First-principles data

SiO2 (amorphous, F coverage 4.1 nm⁻²), etch step (*O)2SiF2 + CF3(g) → (*O)SiF2• + *OCF3 (CF3• breaking the Si-O back bond, from the O side), Si–F = 1.56/1.58 Å and Si–O = 1.60/1.61 Å for one Si of the site before scission of its 1.61 Å bond, 1.45 nm² supercell by transition-state theory on HSE06-D3(BJ)//r²SCAN+rVV10 with a ωB97M-V cluster correction (remark: r2SCAN+rVV10 missed its lab check on barriers; a lower path may exist; one patch of a glass that a learned potential made; one site of one small amorphous model; semilocal DFT tends to lower or remove radicals' barriers; the surface is metastable, as it has a lower form) => log10 of the reaction rate per free site in s⁻¹ from the gas phase at 1 Torr and 25 °C -41.5, log10 of the reaction rate per free site in s⁻¹ from the gas phase at 1 Torr and 250 °C -22.9, log10 of the reaction rate per free site in s⁻¹ from the gas phase at 1 Torr and 600 °C -12.8, log10 of the rate constant in s⁻¹ for reaction from the adsorbed state at 25 °C -33.9, log10 of the rate constant in s⁻¹ for reaction from the adsorbed state at 250 °C -14.2